Formula	Case	Method	Remark	Difference between the polarities in the two interfaces' mean electron barrier (polarized up minus down) [eV]
short-circuited W(110)/Pca2_1-HfO2(001)/W(110) heterostructure	8 cation planes thick, bcc W strained to fit the film, abrupt single-domain model, polarization counted from cubic fluorite, with 1/2 O added for each outermost cation at its top interface	TASK on r2SCAN+rVV10 geometries	not checked against measurements	-0.23